Simulation summary

1. In3GaSe3S, sheet: DFT (r2SCAN) electron effective mass 0.23 m_e
2. ScYGaN3 in C2/c, no. 15: DFT (r2SCAN) (remark: doubtful) electron effective mass 0.38 m_e
3. GeSi3O8 in Cmmm, +1.6% biaxial strain in the (001) plane, other dimensions held: DFT-PBE electron effective mass 0.40 m_e
4. GaInAl2N4 in P4/mmm, no. 123, 4 GPa: AM05 electron effective mass 0.27 m_e
5. ZnIn2Se4 in Aem2, no. 39, (001) biaxial strain, ε_∥ = +2.4%, ε_⊥ = 0: DFT-PBEsol electron effective mass 0.10 m_e
6. scheelite SrWO4 in I41/a: DFT-PBE electron effective mass 3.08 m_e
7. GaBP2 in I212121, no. 24: PBE+D3(BJ) electron effective mass 0.29 m_e
8. Zn6SSe3Te2 in P3m1, no. 156, 3 GPa: DFT-PBE electron effective mass 0.10 m_e